ZnS (P6₃mc) by DFT (PBEsol) → computed band gap 2.1 eV [expt.: ZnS (phase not stated): band gap = 3.68 eV (bulk, approximate value)]
Fe₃CoN₄ (P4̄3m) by DFT (PBEsol) → volume 9 Å³ per atom
TaCo (Pnma) by DFT (PBEsol) → density of states within about 0.2 eV of the Fermi level 0.658 states/eV per atom
C₄H₇BrAtNS₂ (Cc) by DFT (r2SCAN) → mean electron mass 3.88 electron masses
Mo₄S₂Se₅Te (P3m1) by DFT (PBEsol) (remark: doubtful: it includes the strain energy of another functional's geometry) → energy of formation -0.7 eV per atom
ordered In₀.₇₅Ga₀.₂₅Se (P3m1) by rev-vdW-DF2 → volume 29 Å³ per atom
La3Au3Bi4 (I-43d) by hybrid DFT (HSE06) → volume 28 Å³ per atom
C₈H₁₂Se₄ (P1̄) by rVV10 → computed smallest direct gap 1.066 eV
H₅AsCl₂ (Imm2) by HSE06+D3(BJ) → mean electron mass 0.45 electron masses
Rb₂NaCoH₆ (P3̄m1) by PET-MAD-S 1.6 (machine-learned potential) → volume 16 Å³ per atom
MgCd₂HgS₄ (I4̄2m) by DFT (PBEsol) → extinction coefficient at 193 nm 1.517
Na2ScH5 (P4/mmm) by hybrid DFT (HSE06) → computed smallest direct gap 2.701 eV, hole mass (harmonic mean over directions) 0.877 m_e